First-principles data

[r2SCAN with HSE06 band edges] Ba₃BO₃P (space group P6₃/mmc, hexagonal), O-site N (N_{O}) (remark: further charges may be stable): classical barrier to nonradiative capture (electron capture at charge 0) = 0.46 eV
[r2SCAN with HSE06 band edges] Au₂ZnF₈ (space group P2₁/c, monoclinic), Zn-site In (In_{Zn}) (remark: further charges may be stable): classical barrier to nonradiative capture (hole capture at charge 0) = 0.43 eV
[r2SCAN with HSE06 band edges] Ga₂Na₈O₇ (space group P2₁/c, monoclinic), Ga-site Co (Co_{Ga}), site 4e at 0.19 0.72 0.15: classical barrier to nonradiative capture (electron capture at charge +1) = 0.28 eV
[r2SCAN with HSE06 band edges] B8 barium monoxide, O self-interstitial (Oᵢ): classical barrier to nonradiative capture (electron capture at charge -1) = 0.15 eV, emission peak if radiative (electron capture at charge -1) = 0.92 eV